cubic LiBr(100) deposited on tetragonal CuBSe2(101) by r²SCAN+rVV10 with HSE06 band edges -> VBO (LiBr relative to CuBSe2) -2.69 eV, CBO (LiBr relative to CuBSe2) 1.10 eV
Ti3InB4 (P-6m2) by r2SCAN -> bulk elastic modulus 184 GPa
TaN(10-10) (P-6m2)/monoclinic ZrO2(110) junction by r²SCAN+rVV10 -> minimum atom–atom distance between film and substrate 1.93 Å, dipole potential step across the interface 2.12 eV
trigonal Ta2C(0001)/cubic C(111) contact, lattice match 2 by r²SCAN+rVV10 with HSE06 band edges (remark: this method failed a lab check: a barrier's change between two metals on one substrate) -> Schottky barrier to the conduction band 4.41 eV, Schottky barrier to the valence band 0.893 eV